Calculated properties

r²SCAN+rVV10 gives the reaction O-SiH2(NHtBu)* + MeOH → O-SiH2(OMe)* + tBuNH2 (co-reactant's ligand exchange; following O-H* + SiH2(NHtBu)2 → O-SiH2(NHtBu)* + tBuNH2; the grafted Si is bonded to one O of the surface) on OH-terminated α-cristobalite SiO₂(101) with 4.9 OH nm⁻² as single silanols (calculated in a cell of 1.63 square nanometers) (remark: the saddle covers only part of the step; so low a frequency is only rough) a lower bound on the imaginary frequency of the transition state of 145 cm-1.